crystal & functional & remark & Cahill-Watson-Pohl minimum thermal conductivity at T = 300 K [W/(m·K)] & Cahill minimum lattice thermal conductivity κ$_{min}$ at high temperature [W/(m·K)] & P-wave velocity V$_P$ [km s⁻¹] & transverse speed of sound [km s⁻¹] \\
\hline
a-(Al$_2$O$_3$)$_{0.299}$(BaO)$_{0.494}$(HfO$_2$)$_{0.208}$ & r2SCAN+rVV10 & a learned potential made the glass & 0.74 & 0.80 & 4.37 & 2.34 \\
a-C$_{51}$Si$_{49}$ (2.469 g/cm3) & r2SCAN+rVV10 & a learned potential made the glass; the glass is under strong stress & 1.5 & 2.2 & 9.72 & 6.33 \\
amorphous Sb15Ge9S44Te32 & r2SCAN+rVV10 & a learned potential made the glass; its conductivities tend to be high & 0.29 & 0.29 & 2.44 & 1.32 \\
a-(SnO$_2$)$_{0.528}$(ZnO)$_{0.228}$(WO$_3$)$_{0.207}$(Ga$_2$O$_3$)$_{0.036}$ & r2SCAN+rVV10 & a learned potential made the glass & 0.87 & 0.96 & 4.64 & 2.44 \\